According to PBEsol ΔSCF on r2SCAN geometries, a Be–In defect pair (Be<sub>i</sub>–In<sub>Ga</sub>) in wurtzite GaN (charge +2, atom: Be with 3 N at 1.63 to 1.67 Å and 5 Ga at 2.24 to 2.57 Å, part of the defect) (remark: such values missed their lab check, which had only other elements) has a Be 1s BE shift referenced to the beryllium-on-gallium defect with charge -1 of 2.48 eV. At the ωB97M-V//ωB97X-D3(BJ) level, the protolytic elimination of HF from ReF<sub>6</sub> + N<sub>2</sub>H<sub>4</sub> to form Re(NH<sub>2</sub>NH)F<sub>5</sub> in the gas phase (remark: this method missed its lab check on activation energies; strong spin-orbit coupling is left out) shows an activation enthalpy ΔH‡ at 298 K for the doublet pathway from isolated reactants of 8.8 kJ/mol. According to HSE06 on r2SCAN geometries, an O atom (bonded to 3 In and 1 Ga at 1.86 to 2.38 Å) in amorphous mixed oxide of indium, gallium and zinc in the atomic proportions 3:2:1 (defect-free, quenched sample 5) (remark: such values missed their lab check; a learned potential made the glass) has a ¹⁷O quadrupole coupling constant (C_Q) of 3.74 MHz. According to PBEsol ΔSCF on r2SCAN+rVV10 geometries, an F atom (bonded to In of the surface; F-surface In 2.09 Å) of reacted ClF3 (split into ClF2O (with O from the slab, on In) and F (on In)) on amorphous InGaZnO4 with 6.9 OH per nm² (coverage 0.86 per nm²) (remark: not checked against measurements; one small patch, and a learned potential made the glass; the surface is metastable, as it has a lower form; other products may be lower) has a core-level F 1s binding-energy shift relative to F bonded to Cl in gaseous ClF<sub>3</sub>, a mean over 3 such atoms of -5.41 eV. At the r2SCAN+rVV10 level, BuSH adsorbed on bare monoclinic ZrO2(-111) (coverage 0.75 per nm², intact) (remark: at best metastable, as a reacted form is lower in r2SCAN+rVV10) shows a Q<sub>Bader</sub>(adsorbate), net of 0.04 e and an adsorption-induced vacuum level shift of -0.30 eV. At the DD-r2SCAN level, a P–Al defect pair (PSi–AlSi) in zircon-type ZrSiO<sub>4</sub> (in its lowest form at each charge) (remark: the pair may not be bound; not checked against measurements) shows a trap level E<sub>t</sub> − E<sub>v</sub> (0/-2) of 6.73 eV, a pressure coefficient of the energy separation from the VBM up to the (0/-2) level of 25 meV/GPa and a pressure coefficient of E<sub>C</sub> − ε(0/-2) of 2 meV/GPa. At the rev-vdW-DF2 level, the H-abstraction step Mo((CH<sub>3</sub>)<sub>3</sub>CN)2(N(CH<sub>3</sub>)<sub>2</sub>)2* → Mo((CH<sub>3</sub>)<sub>3</sub>CN)2(CH<sub>3</sub>NCH<sub>2</sub>)(N(CH<sub>3</sub>)<sub>2</sub>)* + H* on Mo(110) with a CN precoverage of 4.6 per nm² (1.75 nm² cell) (remark: this method puts whole depositions too far uphill; the surface itself rearranges; the layer rearranges into a higher form than its reference, and a lower one may exist) shows a reaction energy relative to isolated adsorbed species, without coadsorbate interactions of -0.48 eV. At the transition-state theory with Eckart tunneling on r2SCAN-D4//ωB97X-D3(BJ) level, the homogeneous gas reaction in which Co(CO)<sub>3</sub> oxidatively adds CH<sub>4</sub> to afford CoH(CH<sub>3</sub>)(CO)<sub>3</sub> (remark: the same calculation in ωB97M-V missed its lab check on rates; may be far slower at low pressure) shows a log10 k at 100 °C (high-pressure limit, k in cm³ molecule⁻¹ s⁻¹) of -22.0, a log10 k at 200 °C (high-pressure limit, k in cm³ molecule⁻¹ s⁻¹) of -19.9, a log10 k at 300 °C (high-pressure limit, k in cm³ molecule⁻¹ s⁻¹) of -18.5 and a log10 k at 400 °C (high-pressure limit, k in cm³ molecule⁻¹ s⁻¹) of -17.5. At the r2SCAN+rVV10 level, the reaction Ge-Se + CH3OH → Ge-OCH3 + H-Se of one molecule with one Ge-Se bond in amorphous GeSe (at one 2.42 Å bond picked as typical, with the attacked Ge bonded to 3 Se and 1 Ge, and the leaving Se to 2 Ge at an angle of 93° to the bond) (remark: a learned potential made the glass; leaves out any barrier to the bond's final parting; a higher saddle may lie on the way) shows a ZPE correction to the TS energy (relative to the gas-phase molecule and the empty glass) of -0.10 eV. At the r2SCAN meta-GGA level, Si substituting for Rh at the Σ3 (111)[1-10] symmetric tilt grain boundary in RhAl with the CsCl structure (one solute atom per 0.61 nm²) (remark: not checked against measurements; the fracture surfaces are metastable) shows a free-surface minus interface segregation energy per solute atom (Rice-Wang, negative = embrittling), with the most stable site on either fracture surface of -1.55 eV and an areal change in separation energy caused by the solute, for the most favorable site on either fracture surface of -0.40 J/m2. According to r2SCAN-D4//ωB97X-D3(BJ), the gas-phase dissociative ionization e⁻ + Ti(OtBu)4 → Ti(OtBu)3 + OtBu⁺ (rearranged) + 2 e⁻ (remark: not checked against measurements) has a thermodynamic energy threshold E<sub>thr</sub> at 0 K of 10.20 eV. According to r2SCAN + one-dimensional multiphonon theory with HSE06 coupling, a vanadium-on-Si substitution in 3C-SiC (F-43m) (net spin 0 μB at charge +1 and 1 μB at charge 0) (remark: other routes probably dominate; such values missed their lab check badly, and real capture can be far faster) has a σ<sub>n</sub> (direct multiphonon, 300 K, q = +1) of 8.2e-22 cm² and a σ<sub>p</sub>(T = 300 K) for direct multiphonon capture of a hole at a defect of charge 0 of 2.5e-23 cm². At the r2SCAN meta-GGA level, a Ga atom (bonded to 4 O; 2.46 Å from the defect) at an O vacancy holding two H (charge 0; as two H on metals; the missing O was bonded to 3 Ga; nearest metals Ga at 1.6 Å, Ga at 2.0 Å, Ga at 2.1 Å, Ga at 3.0 Å and Ga at 3.6 Å) in amorphous Ga2O3 (remark: not checked against measurements; a learned potential made the glass; with the core hole its sign may differ) shows an initial-state Ga 1s binding energy relative to the average for gallium in the defect-free film of 0.24 eV and a ΔE<sub>B</sub>(Ga 1s, initial state) with respect to the same site in the defect-free cell of 0.00 eV. At the HSE06 on r2SCAN geometries level, a primary knock-on tellurium atom in Sb<sub>2</sub>Te<sub>3</sub> (tetradymite structure, bonded to 6 Sb, 140-atom cell at 0 K, at r2SCAN+rVV10's lattice, kicked along [-0.35 1 -0.65 0.03], 36° from pointing at a bonded neighbour, on a line that passes 0.9 Å from the Te atom 4.2 Å ahead, one trajectory after a recoil of 10.9 eV) (remark: not checked against measurements) shows a trajectory maximum of E<sub>pot</sub> − E<sub>pot</sub>(perfect crystal) of 7.50 eV. At the HSE06-D3(BJ)//r2SCAN+rVV10 level, the ligand transfer F* + GeCl4 → Cl* + GeFCl3, which hands Cl to the added Al atom (originally bonded to 5 F) on α-AlF<sub>3</sub>(01-12) with one extra AlF<sub>3</sub> formula unit (1.92 nm² cell) (remark: not checked against measurements; the product has a lower form) shows a reaction energy from the separated reactants to the separated products of 0.74 eV and an energy change on desorption of the gaseous product of 0.50 eV. At the HSE06 ΔSCF on r2SCAN geometries level, an O atom (neighbours Ga at 1.83 Å (which has 4 O), Zn at 1.96 Å (4 O), In at 2.13 Å (6 O); 2.18 Å from the defect) at an O vacancy holding one H (charge +1; as H on metal; the missing O was bonded to 1 In, 2 Ga and 1 Zn; nearest metals Ga at 2.0 Å, Zn at 2.1 Å, In at 2.3 Å, Ga at 2.4 Å and Ga at 3.4 Å) in amorphous mixed oxide of indium, gallium and zinc in the atomic proportions 2:3:1 (remark: not checked against measurements; a learned potential made the glass; includes a lasting rearrangement of the glass; without the cell's charged background, about 0.2 eV higher per unit of positive charge) shows an E<sub>B</sub>(O 1s) − ⟨E<sub>B</sub>(O 1s, defect-free film)⟩ of -0.31 eV. At the HSE06 hybrid DFT level, an As-on-Zn substitution (AsZn) in ZnMgSe<sub>2</sub> (P-4m2) (an ordered alloy) shows a shortest As–Se separation, defect charge -1 of 2.56 Å and an off-center distance of the As dopant, charge state -1 of 0.93 Å. According to RPBE, Mn cluster with 6 atoms on Rh(111) (lowest form found, unreacted with the surface) (remark: the same calculation in r2SCAN+rVV10 missed its lab check) has an island binding energy per atom with respect to well-separated adatoms (> 0 if bound) of 0.21 eV, a detachment energy of one atom to an isolated adatom of 0.31 eV, a cohesive energy per atom of the adsorbed cluster, including its bonding to the surface, vs. free atoms (positive = bound) of 3.27 eV, a splitting energy into 4-atom + 2-atom adsorbed clusters of 0.51 eV and a splitting energy into 3-atom + 3-atom adsorbed clusters of 0.42 eV. According to TASK, Al on Zr's site near the interface of amorphous ZrO2 on amorphous Al2O3 (4.7 Å into the amorphous ZrO2 from interface 1, at a site bonded to 6 O) (remark: one site in one model; involves a charge at which the stack's own anions bond to each other; not converged with the cell's size; the same calculation in HSE06 missed its lab check) has a disproportionation energy U_eff for 2 D^q → D^(q+1) + D^(q−1), q = 0 of -0.31 eV. At the G0W0@ωB97X-D3(BJ)//ωB97X-D3(BJ) level, gaseous Co(vtms)(CO)(NO) (name: carbonyl(nitrosyl)(vinyltrimethylsilane)cobalt) (remark: not checked against measurements; spin-contaminated) shows a binding energy of occupied level 13, counted from the highest, with levels of like energy grouped of 11.5 eV, a binding energy of occupied level 14, counted from the highest, with levels of like energy grouped of 13.7 eV, a binding energy of occupied level 15, counted from the highest, with levels of like energy grouped of 13.9 eV, a binding energy of occupied level 16, counted from the highest, with levels of like energy grouped of 13.9 eV, a binding energy of occupied level 17, counted from the highest, with levels of like energy grouped of 14.3 eV and a binding energy of occupied level 18, counted from the highest, with levels of like energy grouped of 14.7 eV. At the r2SCAN meta-GGA level, Cl_i at the core of the undissociated screw dislocation in Si (Fd-3m) (Burgers vector 1/2⟨110⟩, line along ⟨110⟩, core structure: glide set, reconstructed with a double period, one defect per 15.4 Å of line) (remark: not checked against measurements) shows an ε(+1/0) − E<sub>VBM</sub> in the bulk of 0.74 eV. At the optB86b-vdW on r2SCAN geometries level, Pt diffusion by exchange with a vacancy in ZrB<sub>2</sub> (P6/mmm) (on Zr's site, paired with a vacancy of Zr) (remark: not checked against measurements; may not be converged with the cell's size) shows a binding energy of the solute–vacancy pair (positive values mean binding) of 0.50 eV. According to HSE06 on r2SCAN geometries, an O atom (bonded to 2 Ga and 1 Zn; 2.88 Å from the defect) at interstitial H (charge -1; as H on metal; nearest metals Zn at 1.7 Å, Zn at 1.7 Å, Ga at 2.5 Å, Ga at 3.1 Å and Ga at 3.3 Å) in a-Ga-Zn-O (cation ratio Ga:Zn = 2:1) (remark: such values missed their lab check; a learned potential made the glass; usually not the lowest form at this charge; includes a lasting rearrangement of the glass; the sign means little, as η is near 1) has a ¹⁷O quadrupole coupling constant (C_Q) of 6.64 MHz. According to r2SCAN on r2SCAN+rVV10 geometries, intact adsorbed WF6 on adsorbate-free Co (0001) facet (coverage 1.19 per nm²) (remark: partly dissociated, with a bond stretched by over 18%) has a work function of the adsorbate-covered surface of 5.89 eV.